Calculated properties

r2SCAN predicts that orthorhombic MoZn5 in Cmmm, No. 65 has a shear modulus μ of 67 GPa and an E of 172 GPa.
r²SCAN+U gives rhombohedral CaMn(CO3)2 in R-3, No. 148 a shear modulus μ of 39 GPa and an E of 103 GPa.
PBEsol gives Sc3Hf5N8 in R-3m a shear modulus μ of 187 GPa and an E of 451 GPa.
r2SCAN predicts that Ti2NbC3 in P-3m1 has a shear modulus μ of 207 GPa and an E of 497 GPa.
r2SCAN predicts that orthorhombic NiVTe2 in Pmna, No. 53 has a shear modulus μ of 13 GPa and an E of 33 GPa.
r2SCAN gives HoMoC2 in Pnma a shear modulus μ of 115 GPa and an E of 292 GPa.
As measured, Mn2SiO4 (Pnma) has a shear modulus of 54.5 GPa (300 K, isotropic average). r2SCAN predicts that dimanganese silicate olivine has a shear modulus μ of 51 GPa and an E of 135 GPa.
r2SCAN gives rhombohedral Y5Hf3N8 in R-3m, No. 166 a shear modulus μ of 155 GPa and an E of 374 GPa.
r2SCAN predicts that orthorhombic BIBO has a shear modulus μ of 115 GPa and an E of 274 GPa.
r2SCAN predicts that TaCu3 in Pmmn has a shear modulus μ of 66 GPa and an E of 177 GPa.
r2SCAN gives hexagonal ScMn6GaSn5 in P-6m2, No. 187 a shear modulus μ of 52 GPa and an E of 125 GPa.
r²SCAN+rVV10 predicts that triclinic PtC4O2N2H10Cl2 in P-1, No. 2 has a shear modulus μ of 9 GPa and an E of 22 GPa.
r2SCAN gives tetragonal Fe5GaAl4 in P4/mmm, No. 123 a shear modulus μ of 81 GPa and an E of 205 GPa.
In experiments on Mg (P63/mmc), the shear modulus is 17 GPa (approximate engineering value) and the Young's modulus is 45 GPa (hexagonal). r²SCAN+rVV10 gives hexagonal close-packed elemental magnesium a shear modulus μ of 22 GPa and an E of 56 GPa.
r²SCAN+rVV10 predicts that orthorhombic Li11Sr3 in Immm, No. 71 has a shear modulus μ of 7 GPa and an E of 17 GPa.
r2SCAN predicts that monoclinic sodium cuprate(III) (NaCuO2) in C2/m, No. 12 has a shear modulus μ of 37 GPa and an E of 96 GPa.